First-principles data

Compound, Space group, System, Functional, Result, measured
Ca4Ge2S3, No. 164, -, r2SCAN+rVV10, crystallographic density Dx 3.26 g/cc; decomposition energy ΔEd (compound minus competing phases) 11 meV atom⁻¹; cohesive energy 4.75 eV per atom, -
BaPtSi3, No. 107, -, r²SCAN, crystallographic density Dx 7.01 g/cc; decomposition energy ΔEd (compound minus competing phases) 14 meV atom⁻¹; cohesive energy 4.99 eV per atom; DOS at the Fermi level 0.33 per eV per atom, -
BaNi2B2, No. 63, -, PBEsol, crystallographic density Dx 5.83 g/cc; decomposition energy ΔEd (compound minus competing phases) -7 meV atom⁻¹; DOS at the Fermi level 0.50 per eV per atom, -
Zn26CrO27, No. 225, -, r2SCANh, crystallographic density Dx 6.91 g/cc; decomposition energy ΔEd (compound minus competing phases) 124 meV atom⁻¹, -
Hf2Bi, No. 139, -, r²SCAN, crystallographic density Dx 13.73 g/cc; decomposition energy ΔEd (compound minus competing phases) 43 meV atom⁻¹; cohesive energy 5.17 eV per atom; DOS at the Fermi level 0.70 per eV per atom, -
LuHfF7, No. 14, -, r²SCAN, crystallographic density Dx 6.18 g/cc; decomposition energy ΔEd (compound minus competing phases) 9 meV atom⁻¹; cohesive energy 6.08 eV per atom, -
sodium bismuth titanate (NaBiTi2O6), No. 26, -, r2SCAN+U, crystallographic density Dx 6.07 g/cc; decomposition energy ΔEd (compound minus competing phases) -1 meV atom⁻¹, "Na0.5Bi0.5TiO3 (alloy, rhombohedral perovskite, R3c): density = 6.01 g/cm³ (ceramic, X-ray density, powder XRD Rietveld)"
antimony selenide (Sb2Se3), No. 165, -, r2SCAN+D4, crystallographic density Dx 5.61 g/cc; decomposition energy ΔEd (compound minus competing phases) 29 meV atom⁻¹, Sb2Se3 (Pnma): density = 5.81 g/cm³ (300 K)
CsY18N18, No. 123, -, r2SCAN+rVV10, crystallographic density Dx 5.27 g/cc; decomposition energy ΔEd (compound minus competing phases) 88 meV atom⁻¹; cohesive energy 6.36 eV per atom; DOS at the Fermi level 0.08 per eV per atom, -
Ta3Re2, No. 139, no spin, r²SCAN, crystallographic density Dx 18.42 g/cc; cohesive energy 8.16 eV per atom; DOS at the Fermi level 0.238 per eV per atom, -
Ba7Ir2O13, No. 5, -, r²SCAN, crystallographic density Dx 6.76 g/cc; decomposition energy ΔEd (compound minus competing phases) 15 meV atom⁻¹; cohesive energy 5.26 eV per atom, -
CoTiN2, No. 122, -, r²SCAN, crystallographic density Dx 4.90 g/cc; cohesive energy 5.60 eV per atom, -
KAgAl3, I4mm, -, r²SCAN, crystallographic density Dx 3.38 g/cc; cohesive energy 2.85 eV per atom; DOS at the Fermi level 0.422 per eV per atom, -
Tl3InZr2O10, No. 11, -, r²SCAN, crystallographic density Dx 8.14 g/cc; decomposition energy ΔEd (compound minus competing phases) 80 meV atom⁻¹; cohesive energy 5.01 eV per atom, -
1T-tantalum diselenide, -, -, r2SCAN+rVV10, crystallographic density Dx 8.49 g/cc; cohesive energy 5.49 eV per atom; DOS at the Fermi level 0.53 per eV per atom, density = 8.569 g/cm³ (1T)
Ca2LaYGa2O8, Pmc21, -, r²SCAN, crystallographic density Dx 4.63 g/cc; decomposition energy ΔEd (compound minus competing phases) 5 meV atom⁻¹; cohesive energy 5.97 eV per atom, -
SrCaZn3Se5, P213, -, r2SCAN+rVV10, crystallographic density Dx 4.69 g/cc; cohesive energy 3.50 eV per atom, -
LaSCl, F-43m, -, r2SCAN+rVV10, crystallographic density Dx 4.31 g/cc; decomposition energy ΔEd (compound minus competing phases) 55 meV atom⁻¹; cohesive energy 5.51 eV per atom, "LaSCl (orthorhombic, α-CeSI type, Pbca): density = 4.16 g/cm³ (X-ray density, X-ray powder diffraction)"
rubidium niobate (RbNbO3), No. 84, -, r²SCAN, crystallographic density Dx 4.36 g/cc; decomposition energy ΔEd (compound minus competing phases) 85 meV atom⁻¹; cohesive energy 5.78 eV per atom, -
Nb5In2Te2, No. 139, -, PBEsol, crystallographic density Dx 8.31 g/cc; DOS at the Fermi level 0.80 per eV per atom, -
murdochite-type Ni6MnO8, Fm-3m, -, r2SCAN+U, crystallographic density Dx 6.14 g/cc; decomposition energy ΔEd (compound minus competing phases) 1 meV atom⁻¹, -
Ti4Cu15O, No. 147, no spin, r²SCAN, crystallographic density Dx 7.92 g/cc; cohesive energy 4.24 eV per atom; DOS at the Fermi level 0.558 per eV per atom, -
PtSbAs, Pca21, -, r2SCAN+rVV10, crystallographic density Dx 10.71 g/cc; decomposition energy ΔEd (compound minus competing phases) 23 meV atom⁻¹; cohesive energy 4.53 eV per atom, -
RbY5Te14, No. 11, -, r2SCAN+rVV10, crystallographic density Dx 5.93 g/cc; cohesive energy 4.06 eV per atom, -
V2SiSe2, P-3m1, no spin, r²SCAN, crystallographic density Dx 5.17 g/cc; cohesive energy 4.26 eV per atom; DOS at the Fermi level 0.778 per eV per atom, -
Ba2CdSbP, No. 36, -, r2SCAN+rVV10, crystallographic density Dx 5.27 g/cc; decomposition energy ΔEd (compound minus competing phases) 22 meV atom⁻¹; cohesive energy 3.48 eV per atom, -
Bi4Nb10WTcO36, P-1, -, r²SCAN, crystallographic density Dx 6.53 g/cc; decomposition energy ΔEd (compound minus competing phases) 21 meV atom⁻¹; cohesive energy 6.14 eV per atom, -
Li3Hg2Zn7In3S15, No. 8, -, r²SCAN, crystallographic density Dx 4.69 g/cc; decomposition energy ΔEd (compound minus competing phases) 40 meV atom⁻¹; cohesive energy 3.14 eV per atom, -
NiPtSi, No. 62, -, r²SCAN, crystallographic density Dx 12.39 g/cc; decomposition energy ΔEd (compound minus competing phases) 31 meV atom⁻¹; cohesive energy 5.63 eV per atom; DOS at the Fermi level 0.16 per eV per atom, -
potassium sesquioxide (K4(O2)3), No. 5, -, r²SCAN, crystallographic density Dx 2.49 g/cc; decomposition energy ΔEd (compound minus competing phases) 1 meV atom⁻¹; cohesive energy 3.08 eV per atom; DOS at the Fermi level 0.67 per eV per atom, -
Fe3Ni5Al, No. 65, -, r²SCAN, crystallographic density Dx 8.02 g/cc; decomposition energy ΔEd (compound minus competing phases) 43 meV atom⁻¹; cohesive energy 4.74 eV per atom; DOS at the Fermi level 0.60 per eV per atom, -
PmTa25C26, No. 148, -, r²SCAN, crystallographic density Dx 14.07 g/cc; DOS at the Fermi level 0.308 per eV per atom, -